First-principles data

Within PBEsol, a neutral P-on-Al antisite defect (site 4 of 4) in Al4P3Sb (space group #8) (32-atom supercell, elemental reference states) is found to have a ΔEf of 2.8 eV.